{"formula": "P42/mnm TiO2(110) on I41/amd HfSiO4(101), fit 3", "xc": "r²SCAN+rVV10", "interface separation energy [J/m^2]": 0.888, "shortest interfacial contact distance [angstrom]": 1.89, "dipole potential step across the interface [eV]": 0.607}